DFT results

r2SCAN meta-GGA run on Zn2Au3Sr2 [Cmcm] finished: bulk elastic modulus = 63 GPa
HSE06 hybrid DFT run on Ga2ZnGeN4 [Pmn21] finished: V/N = 11.4 Å³ per atom
derived from displacements and Berry phases for the dielectric response (r2SCAN) run on VZr11O24 [P1] finished: mean infrared-active phonon frequency = 290 cm⁻¹
r2SCAN+rVV10 run on Dy2TeSe2 [Pnma] (remark: 4f levels left out) finished: computed VBM–CBM gap = 0.59 eV
r2SCAN+DMFT at 600 K run on Ni3CuO6 [Cmmm] finished: change in resistivity ρ on lowering the assumed scattering rate from Γ to Γ/10 = 43 %, κe(600 K) from paramagnetic DMFT = 6.4 W m⁻¹ K⁻¹
Boltzmann equation in r2SCAN run on Al5O9B [Cmc21] finished: relative coherence contribution to the lattice thermal conductivity at 300 K (BTE, r2SCAN) = 7.64 %, κL,max/κL,min (r2SCAN, 300 K) = 1.69, κ_lat along the lowest-conductivity axis (T = 300 K, r²SCAN) = 6.85 W m⁻¹ K⁻¹, mode-averaged phonon linewidth normalized by frequency at 300 K with the r2SCAN meta-GGA = 1.1 %, isotropic average of the lattice thermal conductivity tensor at 300 K (Boltzmann transport, r2SCAN meta-GGA) = 9.24 W m⁻¹ K⁻¹; vs lab value: thermal conductivity 4.96 W/(m K) (ceramic, 298 K, 99% dense)
Boltzmann equation in r2SCAN+U run on Fe2GeO4 [Fd-3m] finished: proportion of κ_lat due to intermode phonon tunnelling at 300 K (Boltzmann transport, r²SCAN+U) = 4.44 %, mean fractional phonon linewidth ⟨Γ/ω⟩ at T = 300 K from r²SCAN+U = 1.7 %
r2SCAN+U run on MnAs2O6(0001) [P-31m] finished: E_surf = 0.96 J m⁻²